{"formula": "HgBH3Te", "sg": "I-4", "xc": "r2SCAN+rVV10", "crystal density [g/cm3]": 5.50, "formation energy with respect to competing phases [meV/atom]": 88, "atomisation energy per atom [eV atom⁻¹]": 2.75}
{"formula": "Mg2MnVO4", "sg": "Pmma", "xc": "r2SCAN+U", "crystal density [g/cm3]": 4.57}
{"formula": "orthorhombic ZrSi₂N₄", "sg": "Pbca, #61", "xc": "r²SCAN", "crystal density [g/cm3]": 4.31, "formation energy with respect to competing phases [meV/atom]": 46, "atomisation energy per atom [eV atom⁻¹]": 6.29}
{"formula": "monoclinic Sr₂Cu₂IrO₅", "sg": "C2/c, #15", "xc": "r²SCAN", "crystal density [g/cm3]": 6.92, "formation energy with respect to competing phases [meV/atom]": 87, "atomisation energy per atom [eV atom⁻¹]": 4.89, "total density of states (TDOS) at E_F [per eV per atom]": 0.33}
{"formula": "CuCd4O5", "sg": "C2/m", "xc": "r2SCAN+U", "crystal density [g/cm3]": 7.93, "formation energy with respect to competing phases [meV/atom]": 52}
{"formula": "rhombohedral TaCN₃", "sg": "R32, #155", "xc": "r2SCAN+rVV10", "crystal density [g/cm3]": 8.08, "formation energy with respect to competing phases [meV/atom]": 289, "atomisation energy per atom [eV atom⁻¹]": 6.51}
{"formula": "Y5Si2", "sg": "C2/m", "xc": "r²SCAN", "crystal density [g/cm3]": 3.85, "formation energy with respect to competing phases [meV/atom]": 281, "atomisation energy per atom [eV atom⁻¹]": 4.59, "total density of states (TDOS) at E_F [per eV per atom]": 0.70}
{"formula": "base-centered orthorhombic (BCO) nitinol", "xc": "r²SCAN", "crystal density [g/cm3]": 6.55, "total density of states (TDOS) at E_F [per eV per atom]": 0.382, "experiment": "TiNi (austenite, Pm-3m): density 6.45 g/cm³ (typical value for wire)"}
{"formula": "ScNbF7", "sg": "Fmmm", "xc": "r2SCAN+rVV10", "crystal density [g/cm3]": 3.77, "formation energy with respect to competing phases [meV/atom]": 0, "atomisation energy per atom [eV atom⁻¹]": 5.63}
{"formula": "orthorhombic Co₂Al", "sg": "Pnma, #62", "xc": "r²SCAN", "crystal density [g/cm3]": 6.79, "formation energy with respect to competing phases [meV/atom]": 138, "atomisation energy per atom [eV atom⁻¹]": 4.57, "total density of states (TDOS) at E_F [per eV per atom]": 0.43}
{"formula": "cubic Ti₃BiN", "sg": "Pm3̄m, #221", "xc": "r²SCAN", "crystal density [g/cm3]": 7.92, "formation energy with respect to competing phases [meV/atom]": 197, "atomisation energy per atom [eV atom⁻¹]": 5.00, "total density of states (TDOS) at E_F [per eV per atom]": 0.71}
{"formula": "tetragonal Lu₂CuO₄", "sg": "I4/mmm, #139", "xc": "r2SCAN+U", "crystal density [g/cm3]": 9.65, "formation energy with respect to competing phases [meV/atom]": 84}
{"formula": "triclinic ZnPdGa₂Te₅", "sg": "P1, #1", "xc": "r2SCAN+rVV10", "crystal density [g/cm3]": 6.19, "formation energy with respect to competing phases [meV/atom]": 56, "atomisation energy per atom [eV atom⁻¹]": 3.13, "total density of states (TDOS) at E_F [per eV per atom]": 0.13}
{"formula": "triclinic Na₄TcSe₅", "sg": "P1̄, #2", "case": "no spin", "xc": "r²SCAN", "crystal density [g/cm3]": 4.11, "atomisation energy per atom [eV atom⁻¹]": 3.11, "total density of states (TDOS) at E_F [per eV per atom]": 0.336}
{"formula": "tetragonal Sr₃Y₂Si₃", "sg": "P4/mbm, #127", "xc": "r²SCAN", "crystal density [g/cm3]": 3.73, "formation energy with respect to competing phases [meV/atom]": 69, "atomisation energy per atom [eV atom⁻¹]": 4.01, "total density of states (TDOS) at E_F [per eV per atom]": 0.37}
{"formula": "tetragonal Fe₃Rh₅Si₂", "sg": "P4/mbm, #127", "xc": "r²SCAN", "crystal density [g/cm3]": 8.87, "formation energy with respect to competing phases [meV/atom]": 207, "atomisation energy per atom [eV atom⁻¹]": 5.38, "total density of states (TDOS) at E_F [per eV per atom]": 0.51}